Calculated properties

| Compound | Functional | d(C_ads–Rh_surf), shortest [Å] | d(N_ads–Rh_surf), shortest [Å] | C-H bond length of the adsorbed species [Å] | C-N bond length of the adsorbed species [Å] |
|---|---|---|---|---|---|
| HCN* on Rh(211) | rev-vdW-DF2 | 2.08 | 2.02 | 1.11 | 1.37 |